Calculated properties

[DD-PBE0 on HSE06 geometries] monoclinic ZrO₂, Ca_Zr, charge -1, spin 1/2, about C1 symmetry, nucleus: Zr with 7 O at 2.05 to 2.26 Å, 4.77 Å from the atom with the most spin (remark: this charge is never the stable one; the isotropic part is numerically unsure by about 3 MHz; the isotropic part lacks core polarization): isotropic component of the ⁹¹Zr hyperfine tensor = -1.24 MHz
[r2SCAN+rVV10] one Hf atom on free-standing single-layer h-BN with an SW (55-77) defect, as adsorbed, incident from above (remark: the atom heals the defect): Bader charge of Hf = 2.12 e, Hirshfeld magnetic moment of Hf = 0.00 μ_B, total magnetic moment = 0.0 μ_B, shortest Hf–N interatomic distance = 2.02 angstrom, shortest Hf–B interatomic distance = 2.35 angstrom
[HSE06] Hf1 O4 Si1 in I4₁/amd, tetragonal, Si_Hf-Ti_Hf pair, charge -1, spin 1/2, about Cs symmetry, nucleus: O with 1 Si at 1.63 Å, 1 Ti at 1.97 Å and 1 Hf at 2.17 Å, 1.97 Å from the atom with the most spin: ¹⁷O A-tensor eigenvalue of smallest magnitude = 2.40 MHz, principal component of A(¹⁷O) with the second-largest magnitude = 6.82 MHz, ¹⁷O HFC principal value Aii (greatest in magnitude) = 9.56 MHz, core-polarisation term of the isotropic ¹⁷O HFCC = 0.23 MHz
[r2SCAN] amorphous InGaO_x (In/Ga = 1/1), In atom (bonded to 6 O; 3.64 Å from the defect) at an O vacancy (charge 0; the missing O was bonded to 2 In and 1 Ga; nearest metals Ga at 1.6 Å, In at 2.0 Å, In at 2.3 Å, In at 3.6 Å and In at 3.7 Å) (remark: not checked against measurements; a learned potential made the glass; with the core hole its sign may differ): initial-state contribution to the In 1s binding energy shift from the average over In atoms in the defect-free film = 0.25 eV, In 1s binding energy shift in the initial-state approximation, relative to the same atom without the defect = 0.04 eV
[r2SCAN] amorphous GaZnO_x (Ga/Zn = 1/5), O atom (bonded to 4 Zn; 2.84 Å from the defect) at an O vacancy with one H 2.8 Å away (charge -1; as H on metal; the missing O was bonded to 1 Ga and 2 Zn; the metals nearest to the vacant site are Zn at 1.5 Å, Ga at 1.6 Å, Zn at 1.9 Å, Zn at 3.2 Å and Zn at 3.5 Å) (remark: not checked against measurements; a learned potential made the glass; metals trap two of the electrons, and in HSE06 such forms are almost never as stable as charge +1; without the cell's charged background, about 0.2 eV higher per unit of positive charge; with the core hole its sign may differ): initial-state contribution to the O 1s binding energy shift from the average over O atoms in the defect-free film = -0.12 eV, O 1s binding energy shift in the initial-state approximation, relative to the same atom without the defect = 0.12 eV
[ωB97X-D3(BJ)] the product complex of the gas-phase silylation ZrF4 + SiH2Cl2 → Zr(SiHCl2)F3 + HF, singlet: scissile Zr–F bond distance = 2.32 angstrom, Mayer bond order of the reaction's scissile Zr–F bond = 0.25, scissile H–Si bond distance = 2.70 angstrom, Mayer bond order of the reaction's scissile H–Si bond = 0.00, zirconium–silicon distance for the bond that the reaction forms = 2.77 angstrom, Mayer bond order of the Zr–Si bond formed in the reaction = 0.78
[transition-state theory with Eckart tunneling on CCSD(T)//ωB97X-D3(BJ)] the gas-phase protolysis MoF5I + HI → MoF4I2 + HF (remark: the same calculation in ωB97M-V missed its lab check on rates; its basis overbinds saddles with such heavy atoms, so the barrier is probably too low): decadic logarithm of the reaction rate constant in cm³ per molecule per second at 100 °C in the high-pressure limit = -25.4, decadic logarithm of the reaction rate constant in cm³ per molecule per second at 200 °C in the high-pressure limit = -22.8, decadic logarithm of the reaction rate constant in cm³ per molecule per second at 300 °C in the high-pressure limit = -21.1, decadic logarithm of the reaction rate constant in cm³ per molecule per second at 400 °C in the high-pressure limit = -19.9
[RPBE//r2SCAN+rVV10] β-ZrF₄(100) + 1 ZrF₄ unit, reaction ZrBr3* + F* + SiBr4(g) → ZrBr4* + SiFBr3(g) at the added Zr atom (originally bonded to 6 F), 1.54 nm² slab cell (remark: not checked against measurements; a state may be metastable): ligand-uptake reaction energy = -0.39 eV
[PBEsol on r2SCAN geometries] intermetallic Mo₃Al in Pm-3n, cubic, solute Nb atoms, chemical-potential range limited by precipitation of the pure elements or by vacancies forming spontaneously, without other compounds as competing phases (remark: the same calculation in r2SCAN missed its lab check; this route is in doubt): equilibrium Ea for Mo-vacancy-assisted diffusion from the ground-state site, Mo-rich = 6.79 eV, Q (V_Mo mechanism, equilibrium, Al-rich, from the most stable site) = 6.48 eV
[PBEsol on HSE06 geometries] wurtzite AlN, Mg_Al-S_N pair, charge +1, spin 1/2, about Cs symmetry, nucleus: Al with 4 N at 1.87 to 1.90 Å, 1.9 Å from the atom with the most spin, mean of 2 alike: net spin within the atom's Voronoi cell = -0.001 electrons
[PBEsol ΔSCF on HSE06 geometries] HfO₂/SiO₂ dielectric stack on the (001) surface of Si₀.₇₅Ge₀.₂₅ constrained in plane to the Si lattice constant, Ge atom (bonded to 1 B at 2.08 Å, 2 Si at 2.38 to 2.40 Å and 1 Ge at 2.43 Å; bonded to the added B; 1.7 Å into the Si0.75Ge0.25 from the Si0.75Ge0.25/SiO2 interface at the channel's lower face) at a Si dangling bond (backed by two Ge and one O) with B in place of the Si (charge 0; 0.9 Å into the Si0.75Ge0.25 from the Si0.75Ge0.25/SiO2 interface at the channel's lower face) in a stack (remark: atoms' shifts narrowly missed their lab check; one small model of the interface; the alloy is an ordered stand-in): Ge 2p CLS vs. the mean BE in the defect-free Si₀.₇₅Ge₀.₂₅ interior = -0.11 eV, germanium 2p chemical shift excluding final-state screening, referred to the average photoemission line inside the Si₀.₇₅Ge₀.₂₅ without the defect = -0.19 eV, final-state contribution to the Ge 2p binding-energy shift relative to the mean line inside defect-free Si₀.₇₅Ge₀.₂₅ = 0.08 eV
[transition-state theory on RPBE//r2SCAN+rVV10] (111) surface of SrF₂, ligand transfer F* + AlCl(CH3)2 → CH3* + AlFCl(CH3), which hands CH3 to a top Sr atom (originally bonded to 7 F), 1.29 nm² slab cell (remark: r2SCAN+rVV10 missed its lab check on barriers; a higher saddle may lie on the way): log10(rate/s⁻¹) per free site, from the gas at 1 Torr and 350 °C = -13.9, log10 of the rate constant (s⁻¹) from the adsorbed state at 150 °C = -15.0, log10 of the rate constant (s⁻¹) from the adsorbed state at 250 °C = -9.7, log10 of the rate constant (s⁻¹) from the adsorbed state at 350 °C = -6.1